Computed values

| crystal | symmetry | system | theory | result |
|---|---|---|---|---|
| Ti4SnSbN2 | P-6m2 | 119Sn Mössbauer spectrum | DFT-r2SCAN | δ(Sn) relative to CaSnO3 or SnO2 2.05 mm/s; Sn quadrupole splitting 2.37 mm/s; Sn-site V_zz -28.6 ×10²¹ V/m²; asymmetry parameter η of the Sn EFG tensor 0.00 |
| Mn3Sn | Fm-3m | 119Sn Mössbauer spectrum | DFT-r2SCAN | δ(Sn) relative to CaSnO3 or SnO2 1.48 mm/s; Sn quadrupole splitting 0.00 mm/s |